CoTeS2 in No. 166; DFT (PBEsol); formation energy per atom: -0.32 eV/atom
Ca2AgAuAs2 in No. 187; MS0 (remark: doubtful: it includes the strain energy of another functional's geometry); formation energy per atom: -0.89 eV/atom
Mg2Zn2Al in No. 127; DFT-LDA (remark: doubtful: it includes the strain energy of another functional's geometry); formation energy per atom: -0.04 eV/atom
Ti3Mo5 in No. 12; vdW-DF3-opt1 (remark: doubtful: it includes the strain energy of another functional's geometry); formation energy per atom: -0.12 eV/atom
Ba8Pt3S in No. 166; DFT (PBEsol); formation energy per atom: -0.78 eV/atom
NbIr3AlSi in No. 139; DFT (PBEsol); formation energy per atom: -0.75 eV/atom
RuNi2Cu2 in No. 166; hybrid DFT (HSE06) (remark: doubtful: it includes the strain energy of another functional's geometry); formation energy per atom: 0.18 eV/atom
SrPt4Sb4P2 in No. 9; DFT (PBEsol); formation energy per atom: -0.65 eV/atom
TiAuAl in No. 107; rVV10+SOC (remark: doubtful: it includes the strain energy of another functional's geometry); formation energy per atom: -0.42 eV/atom
ordered LaPdSi0.5Ge1.5 in No. 38; r2SCAN+SOC (remark: doubtful: it includes the strain energy of another functional's geometry); formation energy per atom: -0.88 eV/atom
Zr3MoVRuSi3 in Pm; DFT (r2SCAN); formation energy per atom: -0.81 eV/atom
AgCuTeO in No. 129; MACE-MPA-0 (machine-learned potential); formation energy per atom: -0.29 eV/atom
Cs2SiH6 in No. 225; DFT-LDA (remark: doubtful: it includes the strain energy of another functional's geometry); formation energy per atom: -0.34 eV/atom
Hf2ZrTaFe8 in No. 156; SevenNet-0 (machine-learned potential); formation energy per atom: -0.34 eV/atom
SrMg5Te2Se4 in No. 5; PET-OMAD-S+D3(BJ) (machine-learned potential); formation energy per atom: -1.25 eV/atom
NbSn2Se6 in C2/m; r2SCAN+D3(BJ); formation energy per atom: -0.57 eV/atom
Li2Mg2BiAs in No. 115; hybrid DFT (HSE06); formation energy per atom: -0.67 eV/atom
TiFe2Al5 in No. 139; hybrid DFT (HSE06) (remark: doubtful: it includes the strain energy of another functional's geometry); formation energy per atom: -0.30 eV/atom
Ti2Ni2GeSi in Pmc21; BEEF-vdW (remark: doubtful: it includes the strain energy of another functional's geometry); formation energy per atom: -0.72 eV/atom
SrNi3O4 in No. 223; hybrid DFT (HSE06) (remark: doubtful: it includes the strain energy of another functional's geometry); formation energy per atom: -1.52 eV/atom
CrTi2MoN4 in No. 156; OFR2 (remark: doubtful: it includes the strain energy of another functional's geometry); formation energy per atom: -1.14 eV/atom
Ta2NbVO10 in No. 115; hybrid DFT (HSE06); formation energy per atom: -2.77 eV/atom
GeSbTe3 in P21/m, sheet, 1 layer; rVV10; formation energy per atom: 0.02 eV/atom
Sc5SbP3Se in No. 8; DFT (r2SCAN); formation energy per atom: -1.61 eV/atom